Computed values

Q: What does PET-OMAD-S (machine-learned potential) give for Ga2MoTi3 in Cmmm?
A: The lowest zone-center optical phonon frequency (negative if imaginary) is 89.54 1/cm.

Q: What does SevenNet-l3i5 (machine-learned potential) give for NbHf2C3 in P-3m1?
A: The lowest zone-center optical phonon frequency (negative if imaginary) is 103.0 1/cm.

Q: What does PET-OMat-S+D3(BJ) (machine-learned potential) give for Cd2PbSeTe2 in Cm?
A: The lowest zone-center optical phonon frequency (negative if imaginary) is 18.14 1/cm.

Q: What does DFT-PBEsol give for In2AuNi in P-3m1?
A: The lowest zone-center optical phonon frequency (negative if imaginary) is 106.2 1/cm.